Calculated properties

DFT (r2SCAN) run on Ga2In6Sb5PAs2 (Cm) finished: energy of mixing ΔE_mix (reference states: GaIn3P3As and GaIn3Sb3As, both in space group Pm) = 17.27 meV atom⁻¹
DFT (PBEsol) run on GaIn3Sb2PAs (Pm) finished: energy of mixing ΔE_mix (reference states: GaIn3P3As and GaIn3Sb3As, both in space group Pm) = 25.33 meV atom⁻¹